Formula & Case & Functional & Remark & Result \\
\hline
AlMe2Cl adsorbed on Si(111), with one CH3 on each top Si atom & molecular adsorption, coverage 0.87 nm⁻² & HSE06-D3//r2SCAN+rVV10 & not checked against measurements; counts from the monomer, though the vapour can be largely dimers & E$_{ad}$ (negative values indicate attraction to the surface) -0.52 eV \\
gaseous TeF3 & name: tellurium trifluoride & r2SCAN-D4//ωB97X-D3(BJ) & this method's mean absolute error is over its lab check's limit & AEA 2.82 eV \\